Computed values

Task: estimate the DSH result for Nb$_{Si}$ in beta-Si$_{3}$N$_{4}$ (site fraction 1/18).
Answer: calculated energy gap between occupied and unoccupied states 3.305 eV, cell spin magnetic moment 1 μB and maximum local spin moment 0.743 μB

Q: What does r2SCAN+D3(BJ) give for Mo$_{4}$S$_{5}$Se$_{2}$Te (P3m1)?
A: The calculated energy gap between occupied and unoccupied states is 0.000 eV.

Q: What does HSE06+SOC give for Cd$_{V}$ in cubic V$_{2}$HfO$_{7}$ (Pa$\bar{3}$) (site fraction 1/8)?
A: The calculated energy gap between occupied and unoccupied states is 2.776 eV, the cell spin magnetic moment is 3 μB, the maximum local spin moment is 0.653 μB and the magnitude of the largest atomic orbital magnetic moment is 0.007 μB.

Task: estimate the HSE06 result for neutral V$_{S}$ (site 4 of 4) in ZnCd$_{4}$S$_{4}$Te (Cm) (30-site supercell).
Answer: calculated energy gap between occupied and unoccupied states 0.503 eV

Task: estimate the DD-PBE0 result for Au$_{Mg}$ (site 1 of 2) in clinopyroxene MgGeO$_{3}$ (C2/c) (site fraction 1/8).
Answer: calculated energy gap between occupied and unoccupied states 3.383 eV, cell spin magnetic moment 1 μB and maximum local spin moment 0.622 μB

Q: What does HSE06 give for Pt substituting for Cu in Cu2HgGeSSe3 (Cm) (1 in 8)?
A: The calculated energy gap between occupied and unoccupied states is 0.000 eV.

Task: estimate the rev-vdW-DF2 result for Ga$_{Hg}$ in cinnabar (HgS) (site fraction 1/12).
Answer: calculated energy gap between occupied and unoccupied states 0.000 eV

Task: estimate the GW (G0W0@PBEsol) result for neutral Si$_{i}$ in X2-Sc$_{2}$SiO$_{5}$ (32-site supercell).
Answer: calculated energy gap between occupied and unoccupied states 3.020 eV

Task: estimate the N12 result for a neutral P interstitial in TaNb2P3 (Cm) (48-atom cell).
Answer: calculated energy gap between occupied and unoccupied states 0.000 eV

Task: estimate the PBEsol result for Cu substituting for Hg (site 3 of 5) in CdHg5Te6 (P1) (1 in 10).
Answer: calculated energy gap between occupied and unoccupied states 0.000 eV

Q: What does PBEsol give for Si$_{Al}$ in AlIn$_{3}$As$_{2}$Sb$_{2}$ (C2) (site fraction 1/5)?
A: The calculated energy gap between occupied and unoccupied states is 0.000 eV.

Q: What does DD-r2SCANH give for Cl$_{O}$ (site 4 of 5) in Na$_{2}$H$_{4}$NiSe$_{2}$O$_{10}$ (P$\bar{1}$) (site fraction 1/20)?
A: The calculated energy gap between occupied and unoccupied states is 3.654 eV, the cell spin magnetic moment is 5 μB and the maximum local spin moment is 1.831 μB.

Task: estimate the B3PW91 result for neutral Ca$_{Lu}$ in Lu$_{2}$CaO$_{4}$ (Fd$\bar{3}$m) (28-site supercell).
Answer: calculated energy gap between occupied and unoccupied states 0.000 eV, cell spin magnetic moment 1 μB and maximum local spin moment 0.133 μB

Task: estimate the PBEsol result for As substituting for N in rock-salt YN (Fm-3m) (1 in 27).
Answer: calculated energy gap between occupied and unoccupied states 0.000 eV

Task: estimate the DD-RSH-CAM result for P substituting for O (site 1 of 2) in YLu2ScO6 (R3) (1 in 24).
Answer: calculated energy gap between occupied and unoccupied states 2.588 eV, cell spin magnetic moment 1 μB and maximum local spin moment 0.467 μB

Q: What does LDA give for V substituting for Sn in ZnSnSb2 (I-42d) (25% V) (remark: doubtful: the moment doesn't fit the electron count, so bands are partly filled on this k-mesh)?
A: The calculated energy gap between occupied and unoccupied states is 0.000 eV.

Task: estimate the HSE06 result for Mg$_{Ag}$ in orthorhombic AgCNS (Pnnm) (site fraction 1/8).
Answer: calculated energy gap between occupied and unoccupied states 1.230 eV, cell spin magnetic moment 1 μB and maximum local spin moment 0.122 μB

Q: What does HSE06 give for neutral V$_{Ga}$ (site 6 of 6) in AlGa$_{6}$As$_{6}$Sb (R3m) (42-site supercell)?
A: The calculated energy gap between occupied and unoccupied states is 0.000 eV.

Task: estimate the r2SCAN+D3(BJ)-ATM result for In3GaSb4 (I-42m).
Answer: calculated energy gap between occupied and unoccupied states 0.149 eV

Task: estimate the rVV10 result for P$_{As}$ in β-As$_{2}$Te$_{3}$ (site fraction 1/14).
Answer: calculated energy gap between occupied and unoccupied states 0.145 eV

Task: estimate the PBEsol result for a neutral Ge vacancy (site 5 of 6) in Ge5Si2 (Imm2) (28-atom cell).
Answer: calculated energy gap between occupied and unoccupied states 0.000 eV

Q: What does LC-ωPBE give for Cd substituting for Mn in LaMnO3 (Pnma) (1 in 8)?
A: The calculated energy gap between occupied and unoccupied states is 6.712 eV, the cell spin magnetic moment is 27 μB and the maximum local spin moment is 4.334 μB.

Q: What does optB88-vdW give for In$_{7}$P$_{2}$As$_{2}$Sb$_{3}$ (I$\bar{4}$m2)?
A: The calculated energy gap between occupied and unoccupied states is 0.000 eV.

Q: What does optPBE-vdW give for Sb$_{Ge}$ (site 2 of 3) in TiGe$_{3}$O$_{8}$ (Pmmm) (site fraction 1/9)?
A: The calculated energy gap between occupied and unoccupied states is 0.000 eV.